First-principles data

Na₂FeF₆ in #139 by r²SCAN+U => field gradient Vzz (Na) -0.058 ×10²¹ V/m², field gradient's asymmetry (Na) 0.00, quadrupole coupling size (Na) 0.147 MHz, highest NQR line (Na) 0.073 MHz, field gradient Vzz (Fe) 7.20 ×10²¹ V/m², field gradient's asymmetry (Fe) 0.00